Simulation summary

When a Cd-site vacancy (V_Cd) in Cd2SeS (P3m1, No. 156) (site 1b at 1/3 2/3 0.48) is calculated with r2SCAN+rVV10 with HSE06 band edges (remark: further charges may be stable), the double acceptor level (-/2-) above Ev is 1.04 eV and the double acceptor level (-/2-) below Ec is 0.70 eV.